Computed values

According to r2SCAN, the neutral V_Al defect in orthorhombic Ca4Cu3Al (space group Pmm2, No. 25) (calculated in a cell of 32 atoms) has a maximum change in position of a host atom of 0.218 Å.

At the PBEsol level, the neutral S_i defect in hexagonal lanthanum fluorosulfide (space group P63/mmc, No. 194) (calculated in a cell of 24 atoms) shows a maximum change in position of a host atom of 0.788 Å.

At the r2SCAN level, the neutral Se_i defect in orthorhombic Cd4SSe3 (space group Amm2, No. 38) (calculated in a cell of 32 atoms) shows a maximum change in position of a host atom of 1.135 Å.

At the r²SCAN+D3(BJ) level, the neutral Sn_i defect in trigonal ZrTiSnS6 (space group P3m1, No. 156) (calculated in a cell of 36 atoms) shows a maximum change in position of a host atom of 0.471 Å.

According to r2SCAN, the neutral O_i defect in monoclinic Na2AcBiSe4 (space group P2/m, No. 10) (calculated in a cell of 32 atoms) has a maximum change in position of a host atom of 0.403 Å.

According to r2SCAN, the neutral Cu_i defect in monoclinic ScMnF5 (space group C2/c, No. 15) (calculated in a cell of 28 atoms) has a maximum change in position of a host atom of 1.406 Å.

According to r2SCAN, a neutral C interstitial in W3Ge (space group Pm-3n) (32-atom cell) has a maximum change in position of a host atom of 0.380 Å.

At the HSE06 level, the neutral O_i defect in tetragonal Ga4PAs2Sb (space group P-42m, No. 111) (calculated in a cell of 32 atoms) shows a maximum change in position of a host atom of 0.533 Å.

At the r2SCAN level, the neutral N_i defect in rhombohedral YSiO (space group R-3m, No. 166) (calculated in a cell of 24 atoms) shows a maximum change in position of a host atom of 0.726 Å.

At the PBEsol level, a neutral H interstitial in TiCu3S4 (space group P-43m) (32-atom cell) shows a maximum change in position of a host atom of 0.586 Å.

According to r2SCAN, the neutral As_B defect (next to 1 P) in monoclinic B6P3AsSb2 (space group Cm, No. 8) (calculated in a cell of 36 atoms) has a maximum change in position of a host atom of 0.476 Å.

At the r2SCAN level, the neutral B_i defect in trigonal PbBAsO5 (space group P31, No. 144) (calculated in a cell of 24 atoms) shows a maximum change in position of a host atom of 1.615 Å.

At the r2SCAN level, the neutral P_i defect in orthorhombic Ga6NP5 (space group C222, No. 21) (calculated in a cell of 24 atoms) shows a maximum change in position of a host atom of 0.990 Å.

At the HSE06 level, a neutral S interstitial in MgCd2S2Se (space group Cm) (36-atom cell) shows a maximum change in position of a host atom of 1.237 Å.

At the r²SCAN+rVV10 level, the neutral Sn_i defect in trigonal NbSnPtS6 (space group P3m1, No. 156) (calculated in a cell of 36 atoms) shows a maximum change in position of a host atom of 0.601 Å.

At the r2SCAN level, the neutral V_Nb defect (site 4 of 4) in trigonal Nb2MoAlC2 (space group P3m1, No. 156) (calculated in a cell of 48 atoms) (remark: doubtful: the cells may differ in a second way, such as a distortion that only some of them made, so their differences needn't come from the stated change) shows a maximum change in position of a host atom of 0.132 Å.

According to r2SCAN, the neutral H_i defect in tetragonal GaAl6As7 (space group I-4m2, No. 119) (calculated in a cell of 28 atoms) has a maximum change in position of a host atom of 0.217 Å.

At the PBEsol level, the neutral O_i defect in monoclinic In5As2Sb3 (space group C2/m, No. 12) (calculated in a cell of 30 atoms) shows a maximum change in position of a host atom of 0.885 Å.

At the r2SCAN level, the neutral N_i defect in trigonal CrMoCN (space group P-3m1, No. 164) (calculated in a cell of 32 atoms) shows a maximum change in position of a host atom of 0.710 Å.

According to r2SCAN, the neutral H_i defect in orthorhombic CdHgZnS3 (space group Pmm2, No. 25) (calculated in a cell of 24 atoms) has a maximum change in position of a host atom of 0.533 Å.

According to r2SCAN, a neutral Cr interstitial in BiCrF6 (space group R-3) (32-atom cell) has a maximum change in position of a host atom of 0.928 Å.

According to r2SCAN, the neutral Y_i defect in tetragonal Y2Ru3CoSi4 (space group P-4m2, No. 115) (calculated in a cell of 30 atoms) (remark: doubtful: the result may have an error that comes from the set-up or the analysis) has a maximum change in position of a host atom of 2.004 Å.

According to r2SCAN, the neutral N_i defect in hexagonal Ba3RuN3 (space group P63/m, No. 176) (calculated in a cell of 28 atoms) has a maximum change in position of a host atom of 0.242 Å.

According to r2SCAN, a neutral C interstitial in MgIn5Se8 (space group I-4m2) (28-atom cell) has a maximum change in position of a host atom of 1.743 Å.